First-principles data

Within DFT (r2SCAN), the recoil ejection of F from the surface of initially bare monoclinic ZrO2(-111), then modified (O replaced by 2 F: 0.8 per nm²) (kick along the outward normal to the F atom, which has 2 F-Zr bonds to the surface and lies 0.18 Å below the highest atom, 1.33 nm² cell at 0 K) is found to have a mean fluorine-zirconium bond length to the surface before the kick of 2.17 Å, a Bader effective charge of the struck fluorine atom before momentum transfer of -0.78 e and an average Bader charge on the bonded Zr neighbours prior to recoil of 2.68 e.